{"compound": "an O vacancy with added 2 H near the interface of monoclinic HfO2(001) on amorphous SiO2", "system": "6.2 Å into the amorphous SiO2 from interface 1", "method": "r2SCAN", "remark": "one site in one model; a metastable level in HSE06; its depth differs with its charge; the same calculation in HSE06 missed its lab check", "Et − EV (+2/+1, m-HfO2) [eV]": 3.09}